{"formula": "orthorhombic BaMgF₄(010) covered by orthorhombic HfSi₂(021)", "xc": "r2SCAN+rVV10", "remark": "this method failed a lab check: work of separation", "work of separation [J/m²]": 0.310}
{"formula": "TiS₃ monolayer on a 1T-TaS₂ electrode", "xc": "r2SCAN+rVV10", "unrelaxed work of separation [J/m²]": 0.301, "spacing [Å]": 3.28, "work function of the contact [eV]": 5.20}
{"formula": "CoAl(110) in contact with Hf-ended orthorhombic perovskite-type SrHfO₃(101)", "xc": "r2SCAN+rVV10 with HSE06 band edges", "electron barrier [eV]": 2.89}
{"formula": "Al0.625Ga0.375Sb/AlAs0.125Sb0.875 on Al0.8125Ga0.1875Sb(001)", "xc": "HSE06 + spin-orbit coupling", "electron barrier from the first layer into the second [eV]": -0.0561, "hole barrier from the first layer into the second [eV]": 0.195, "theoretical first layer's gap [eV]": 1.30, "theoretical second layer's gap [eV]": 1.44}
{"formula": "cubic MgSe₂(100) covered by cubic InSb(100)", "xc": "r2SCAN+rVV10", "work of separation [J/m²]": 0.650, "shortest distance across [Å]": 2.80, "interface dipole [eV]": -0.353}
{"formula": "cubic Cu₃TaTe₄(100) covered by hexagonal NbN(101̄2)", "xc": "r2SCAN+rVV10", "remark": "this method failed a lab check: work of separation", "work of separation [J/m²]": 1.97}
{"formula": "cubic InAs(110) on top of hexagonal BaAgSb(101̄0)", "xc": "r2SCAN+rVV10 with HSE06 band edges", "valence offset (film less substrate) [eV]": -1.09, "conduction offset (film less substrate) [eV]": -1.15}
{"formula": "Er2Ni2Al", "sg": "Immm", "xc": "r2SCAN", "bulk modulus [GPa]": 102}